According to r2SCAN, a Zn atom (bonded to 4 O; 3.70 Å from the defect) at an O vacancy with one H 2.3 Å away (charge -1; as H on metal; the missing O was bonded to 1 Ga and 3 Zn; the metals nearest to the vacant site are Zn at 1.3 Å, Ga at 1.5 Å, Zn at 2.0 Å, Zn at 2.4 Å and Zn at 3.5 Å) in a-Ga-Zn-O (cation ratio Ga:Zn = 1:5) (remark: not checked against measurements; a learned potential made the glass; metals trap two of the electrons, and in HSE06 such forms are almost never as stable as charge +1; without the cell's charged background, about 0.2 eV higher per unit of positive charge; with the core hole its sign may differ) has a Zn 1s binding energy shift in the initial-state approximation, relative to the Zn mean in the pristine film of -0.21 eV and a Zn 1s binding energy shift in the initial-state approximation, relative to the same atom without the defect of -0.01 eV.
At the r2SCAN level, a Zn atom (bonded to 3 O; to 4 O without the defect; 1.87 Å from the defect) at an O vacancy (charge 0; the missing O was bonded to 4 Zn; nearest metals Zn at 1.6 Å, Zn at 1.8 Å, Zn at 1.9 Å, Zn at 2.1 Å and Zn at 3.5 Å) in amorphous In-Zn oxide (In:Zn = 1:3) (remark: not checked against measurements; a learned potential made the glass; with the core hole its sign may differ) shows a Zn 1s binding energy shift in the initial-state approximation, relative to the Zn mean in the pristine film of 0.78 eV and a Zn 1s binding energy shift in the initial-state approximation, relative to the same atom without the defect of 0.80 eV.
At the r2SCAN level, a Zn atom (bonded to 4 O; 2.39 Å from the defect) (the higher in shift of 2 such) at interstitial H (charge -1; as a hydroxyl; nearest metals Zn at 2.4 Å, Zn at 2.4 Å, Zn at 2.4 Å, Zn at 2.7 Å and Ga at 2.9 Å) in a-Ga-Zn-O (cation ratio Ga:Zn = 1:2) (remark: not checked against measurements; a learned potential made the glass; it may ionize in a larger cell; metals trap two of the electrons, and in HSE06 such forms are almost never as stable as charge +1; includes a lasting rearrangement of the glass; without the cell's charged background, about 0.2 eV higher per unit of positive charge; with the core hole its sign may differ) shows a Zn 1s binding energy shift in the initial-state approximation, relative to the Zn mean in the pristine film of 0.10 eV and a Zn 1s binding energy shift in the initial-state approximation, relative to the same atom without the defect of 0.15 eV.
According to r2SCAN, a Zn atom (bonded to 4 O and 1 H; to 4 O without the defect; 2.09 Å from the defect) at interstitial H (charge -1; as H on metal; nearest metals Ga at 1.6 Å, Zn at 2.1 Å, Ga at 2.9 Å, Zn at 3.0 Å and Zn at 3.3 Å) in a-Ga-Zn-O (cation ratio Ga:Zn = 1:1) (remark: not checked against measurements; a learned potential made the glass; usually not the lowest form at this charge; without the cell's charged background, about 0.2 eV higher per unit of positive charge; with the core hole its sign may differ) has a Zn 1s binding energy shift in the initial-state approximation, relative to the Zn mean in the pristine film of 0.34 eV and a Zn 1s binding energy shift in the initial-state approximation, relative to the same atom without the defect of -0.15 eV.
At the r2SCAN level, a Zn atom (bonded to 4 O; 3.03 Å from the defect) at an O vacancy holding two H (charge 0; as two H on metals; the missing O was bonded to 2 In and 2 Zn; nearest metals In at 2.1 Å, Zn at 2.2 Å, Zn at 2.4 Å, In at 2.8 Å and Zn at 3.0 Å) in a-In-Zn-O (cation ratio In:Zn = 1:2) (remark: not checked against measurements; a learned potential made the glass; includes a lasting rearrangement of the glass; with the core hole its sign may differ) shows a Zn 1s binding energy shift in the initial-state approximation, relative to the Zn mean in the pristine film of 0.34 eV and a Zn 1s binding energy shift in the initial-state approximation, relative to the same atom without the defect of 0.01 eV.
At the r2SCAN level, a Zn atom (bonded to 5 O; 3.63 Å from the defect) at an O vacancy holding one H (charge -1; as H on metal; the missing O was bonded to 1 Ga and 3 Zn; nearest metals Zn at 1.9 Å, Zn at 2.0 Å, Ga at 2.1 Å, Zn at 2.7 Å and Ga at 2.8 Å) in amorphous oxide with a metal composition of In:Ga:Zn = 1:3:6 (remark: not checked against measurements; a learned potential made the glass; metals trap two of the electrons, and in HSE06 such forms are almost never as stable as charge +1; without the cell's charged background, about 0.2 eV higher per unit of positive charge; with the core hole its sign may differ) shows a Zn 1s binding energy shift in the initial-state approximation, relative to the Zn mean in the pristine film of -0.31 eV and a Zn 1s binding energy shift in the initial-state approximation, relative to the same atom without the defect of -0.16 eV.
At the r2SCAN level, a Zn atom (neighbours O at 1.89, 1.90 and 1.91 Å; nearest metal Zn at 2.85 Å; 3.72 Å from the defect) at an O vacancy (charge +2; the missing O was bonded to 1 In and 3 Zn; nearest metals Zn at 1.7 Å, Zn at 1.9 Å, Zn at 2.5 Å, In at 2.7 Å and Zn at 3.3 Å) in a-In-Zn-O (cation ratio In:Zn = 1:5) (remark: not checked against measurements; a learned potential made the glass; includes a lasting rearrangement of the glass; without the cell's charged background, about 0.2 eV higher per unit of positive charge; with the core hole its sign may differ) shows a Zn 1s binding energy shift in the initial-state approximation, relative to the Zn mean in the pristine film of 1.02 eV and a Zn 1s binding energy shift in the initial-state approximation, relative to the same atom without the defect of 0.93 eV.